revPBE run on tetragonal EuPd2Ge2 [P4/nmm] (remark: doubtful) finished: DOS near EF (about ±0.2 eV) = 0.525 states/eV per atom, spin polarisation near the Fermi level = 2.96 %
DFT-PBEsol run on rhombohedral TiV2RuO6 [R3] finished: DOS near EF (about ±0.2 eV) = 0.487 states/eV per atom, spin polarisation near the Fermi level = 70.63 %, max. atomic spin moment ms = 1.316 Bohr magnetons
vdW-DF-cx run on tetragonal V2MnCo [P4/mmm] finished: DOS near EF (about ±0.2 eV) = 1.002 states/eV per atom, mean Fermi speed = 2.373 10⁵ m/s, spin polarisation near the Fermi level = 26.13 %, max. atomic spin moment ms = 0.911 Bohr magnetons
DFT-PBEsol run on hexagonal titanium diboride finished: DOS near EF (about ±0.2 eV) = 0.124 states/eV per atom, GH = 270.6 GPa, VRH-averaged elastic modulus E = 605.2 GPa, elastic stiffness c11 = 676.3 GPa, elastic stiffness c12 = 68.84 GPa, elastic stiffness c13 = 107.3 GPa; vs lab value: shear modulus = 238 GPa (typical polycrystalline ceramic, density 4.48 g/cm3), Young's modulus = 560 GPa (298 K), C11 = 660 GPa (single crystal, dynamic resonance), C12 = 48 GPa (single crystal, dynamic resonance), C13 = 93 GPa (single crystal, dynamic resonance)
DFT-PBEsol run on tetragonal Li2Fe2PAs [P4mm], -1.5% uniaxial strain along [001] finished: DOS near EF (about ±0.2 eV) = 0.564 states/eV per atom
SCAN run on monoclinic TaNbTe5 [Pm] finished: DOS near EF (about ±0.2 eV) = 0.687 states/eV per atom
DFT-PBE run on LaRh2As2 [P4/nmm], -0.75% biaxial strain in the (001) plane finished: DOS near EF (about ±0.2 eV) = 0.668 states/eV per atom, E_strain = 1.107 meV per atom, direction-averaged in-plane stress σip (positive for tension) = -1.192 GPa
DFT-PBE run on Zr2SiGe [Pmmm] finished: DOS near EF (about ±0.2 eV) = 0.427 states/eV per atom, mean Fermi speed = 3.990 10⁵ m/s
DFT-PBE run on TaMo5 [P2/m], +3% uniaxial strain along [010] finished: DOS near EF (about ±0.2 eV) = 0.505 states/eV per atom
DFT (LDA) run on orthorhombic CrCTe [Pmn21], +2% biaxial strain in the (010) plane finished: DOS near EF (about ±0.2 eV) = 0.316 states/eV per atom, spin polarisation near the Fermi level = 73.80 %, max. atomic spin moment ms = 2.579 Bohr magnetons
DFT-PBE run on trigonal ordered Si1.5Ge0.5C [P3m1] finished: DOS near EF (about ±0.2 eV) = 0.245 states/eV per atom
DFT-PBE run on tetragonal LaReZn2 [P4/mmm] (remark: doubtful) finished: DOS near EF (about ±0.2 eV) = 0.545 states/eV per atom
PW91 run on trigonal HfMoN [P3m1] finished: DOS near EF (about ±0.2 eV) = 0.306 states/eV per atom, mean Fermi speed = 5.774 10⁵ m/s
PBE+D3(BJ) run on hexagonal SbTaP2Cl2 [P-6m2], on the lattice of SbTaAs2Cl2 finished: DOS near EF (about ±0.2 eV) = 0.505 states/eV per atom
GFN1-xTB (tight binding) run on tetragonal silicon carbide (SiC) [I-4m2], -2% biaxial strain in the (001) plane finished: DOS near EF (about ±0.2 eV) = 0.287 states/eV per atom, E_strain = 3.568 meV per atom, direction-averaged in-plane stress σip (positive for tension) = -2.933 GPa
DFT (LDA) run on cubic CsPdIn [F-43m], at 1.5 GPa finished: DOS near EF (about ±0.2 eV) = 0.401 states/eV per atom, mean Fermi speed = 3.841 10⁵ m/s